Calculated properties

crystal & symmetry & case & method & remark & defect–dislocation interaction energy at defect charge q = +1, with attraction counted as positive [eV] \\
\hline
cubic silicon carbide & F-43m & C-site P at a perfect (undissociated) screw dislocation, Burgers vector 1/2⟨110⟩, line along ⟨110⟩, core structure: glide set, reconstructed with a double period, one defect per 12.3 Å of line & dielectric-dependent r²SCAN hybrid on r²SCAN geometries & the same calculation in r2SCAN missed its lab check in Si & 1.46 \\